Computed values

Task: estimate the r2SCAN result for an O atom (bonded to 2 Ga and 1 Zn; 2.78 Å from the defect) at an O vacancy holding one H (charge +1; as H on metal; the missing O was bonded to 2 Ga and 2 Zn; nearest metals Zn at 1.6 Å, Zn at 2.2 Å, Ga at 2.3 Å, Ga at 2.6 Å and Ga at 3.5 Å) in amorphous InGaZnO$_4$ quenched at 3 K/ps (remark: such values missed their lab check; a learned potential made the glass).
Answer: ¹⁷O quadrupolar coupling constant C_Q 4.75 MHz and asymmetry parameter η of the electric field gradient tensor 0.63